Computed values

Within DFT-HSE06, a bismuth-for-tantalum substitution (Bi_Ta) (next to 4 N and 2 O) in gamma-TaNO (1 in 16) is found to have a substitution energy of 7.8 eV.

Within DFT-PBEsol, CoAuCuSn3 (space group P-3m1) is found to have a bulk elastic modulus of 109 GPa.

Within PBEsol+SOC, an aluminum-for-manganese substitution (Al_Mn) in orthorhombic Mg3MnO4 (space group #65) (1 in 8) (remark: doubtful: the moment doesn't fit the electron count, so bands are partly filled on this k-mesh) is found to have a net spin magnetization integrated over the cell of 5.17 Bohr magnetons, a highest spin moment of any atom of 4.313 Bohr magnetons and a magnitude of the largest atomic orbital magnetic moment of 0.027 Bohr magnetons.

A (010)-oriented surface of monoclinic Cu2SiSe3 (space group #9) (11.6 Å film) was studied in DFT-r2SCAN, where its E_vac − E_VBM equals 5.3 eV.

Within SevenNet-0 (machine-learned potential), a selenium-for-oxygen substitution (Se_O) (site 2 of 3) in monoclinic Sn5O6 (space group #14) (1 in 24) (remark: doubtful: it includes the strain energy of another functional's geometry) is found to have a substitution energy of 2.5 eV.

A (110)-oriented surface of tetragonal CoPtCuAl5 (space group #99) (4.0 Å film) was studied in r²SCAN+rVV10 (remark: doubtful: it includes the strain energy of another functional's geometry), where its γ_surf equals 1.7 J m⁻².

Within WC, a tin-for-vanadium substitution (Sn_V) in L12 VRh3 (1 in 8) (remark: doubtful: it includes the strain energy of another functional's geometry) is found to have a substitution energy of 0.5 eV.

tetragonal Zr3TiPt4Pd8 (space group #139) was studied in EAM (force field), where its bulk elastic modulus equals 166 GPa.

Within BEEF-vdW, the (11-20) surface of InAl2B2As5 (space group R3m) (5.7 Å film) (remark: doubtful: it includes the strain energy of another functional's geometry) is found to have a γ_surf of 0.4 J m⁻².

tetragonal ordered GaAs0.8Sb0.2 (space group #82) was studied in DFT-PBEsol, where its Hill-averaged shear modulus GH equals 40.25 GPa, its Young's modulus (Voigt–Reuss–Hill average) equals 100.1 GPa, its c11 equals 110.9 GPa, its c12 equals 37.95 GPa and its c13 equals 46.36 GPa.

A tin-for-titanium substitution (Sn_Ti) in trigonal TiPdTe4 (space group #164) (1 in 4) was studied in r²SCAN+rVV10, where its a-axis length equals 4.026 Å, its cell parameter along the c axis equals 11.54 Å, its average distance from the impurity site to the 6 nearest atoms equals 2.952 Å and its ΔV/V (per-atom volumes) equals 1.818 %.

Within DFT-r2SCAN, a carbon-for-nitrogen substitution (C_N) (next to 2 Hf and 4 Zr) in triclinic Hf2Zr2N3 (space group #2) (1 in 12) is found to have an a-axis length of 3.253 Å, a cell length b of 5.548 Å, a cell parameter along the c axis of 5.646 Å, an average distance from the impurity site to the 6 nearest atoms of 2.280 Å and a ΔV/V (per-atom volumes) of 0.690 %.

An yttrium-for-strontium substitution (Y_Sr) (12-fold site) in monoclinic Sr3Zn2Sn2 (space group #12) (1 in 15) was studied in DFT-HSE06, where its D(E) averaged from about 0.4 eV below to about 0.4 eV above EF equals 0.341 states/eV per atom.

A mercury-for-aluminum substitution (Hg_Al) (site 1 of 2) in triclinic Ba2Al3 (space group #2) (1 in 18) was studied in DFT-HSE06, where its D(E) averaged from about 0.4 eV below to about 0.4 eV above EF equals 0.473 states/eV per atom.

Within r²SCAN+D3(BJ), a neutral zirconium monovacancy (V_Zr) (next to 3 Se and 3 Te) in trigonal HfZr2Se3Te3 (space group #156) (36-atom cell, from the pure elements) is found to have a formation energy of 5.4 eV.

Within rev-vdW-DF2, a neutral lanthanum antisite on the potassium site (La_K) (site 2 of 2) in rhombohedral RbK2LaI6 (space group #146) (30-atom cell, from the pure elements) is found to have a formation energy of 1.8 eV.